| Crystal | Case | Theory | Remark | Result |
|---|---|---|---|---|
| a-InGaZnO4 model prepared by cooling at 270 K/ps | O atom (of those within 4 Å) whose 1s level changes most at an O vacancy (charge +2) | r2SCAN with a full core hole | such values missed their lab check; a learned potential made the glass; some sites aren't minima in HSE06; some sites include a lasting rearrangement of the glass | ⟨ΔE_centroid⟩ (O K-edge XAS, same atom with defect minus without, mean over 34 sites) -0.01 eV; ΔE_centroid (O K-edge XAS, same atom with defect minus without, min over 34 sites) -0.90 eV; O K-edge XAS center-of-mass shift relative to the same atom with no defect (top of the range over 34 sites) 0.60 eV; O K-edge XAS centroid shift std. dev. (1σ, 34 sites) 0.32 eV; defect-induced shift of the O K-edge XANES centroid for the same atom (mean of the 4 sites with 2 In + 1 Ga coordination) -0.08 eV; defect-induced shift of the O K-edge XANES centroid for the same atom (mean of the 3 sites with 2 In + 2 Zn coordination) 0.09 eV |
| amorphous oxide of In and Zn in the atomic ratio 1:2 | hydroxyl's O at interstitial H (charge +1) | r2SCAN with half a core hole | such values missed their lab check; a learned potential made the glass; some sites aren't minima in HSE06; some sites include a lasting rearrangement of the glass | ⟨ΔE_centroid⟩ (O K-edge XAS, same atom with defect minus without, mean over 27 sites) 1.43 eV; ΔE_centroid (O K-edge XAS, same atom with defect minus without, min over 27 sites) 1.11 eV; O K-edge XAS center-of-mass shift relative to the same atom with no defect (top of the range over 27 sites) 1.77 eV; O K-edge XAS centroid shift std. dev. (1σ, 27 sites) 0.17 eV; O K-edge XANES centre-of-gravity shift relative to the defect-free host at the same atom, averaged over the 3 sites coordinated by 2 In 1.38 eV; defect-induced shift of the O K-edge XANES centroid for the same atom (mean of the 6 sites with 2 In + 1 Zn coordination) 1.50 eV |
| amorphous phase of In-Ga-Zn-O with 1:2:1 cation stoichiometry | O atom (of those within 4 Å) whose 1s level changes most at an O vacancy (charge +2) | LAK with a full core hole on r2SCAN geometries | such values missed their lab check; a learned potential made the glass; some sites aren't minima in HSE06; some sites include a lasting rearrangement of the glass | ⟨ΔE_centroid⟩ (O K-edge XAS, same atom with defect minus without, mean over 34 sites) -0.14 eV; ΔE_centroid (O K-edge XAS, same atom with defect minus without, min over 34 sites) -0.65 eV; O K-edge XAS center-of-mass shift relative to the same atom with no defect (top of the range over 34 sites) 0.82 eV; O K-edge XAS centroid shift std. dev. (1σ, 34 sites) 0.30 eV; defect-induced shift of the O K-edge XANES centroid for the same atom (mean of the 6 sites with 2 Ga + 1 Zn coordination) -0.09 eV; defect-induced shift of the O K-edge XANES centroid for the same atom (mean of the 3 sites with 2 Ga + 2 Zn coordination) -0.40 eV |
| amorphous oxide of Ga and Zn in the atomic ratio 5:1 | O atom (of those within 4 Å) whose 1s level changes most at an O vacancy (charge 0) | LAK with a full core hole on r2SCAN geometries | such values missed their lab check; a learned potential made the glass; some sites include a lasting rearrangement of the glass | O K-edge XANES centre-of-gravity shift relative to the defect-free host at the same atom, averaged over the 7 sites coordinated by 3 Ga -0.06 eV; defect-induced shift of the O K-edge XANES centroid for the same atom (mean of the 3 sites with 3 Ga + 1 Zn coordination) -0.09 eV |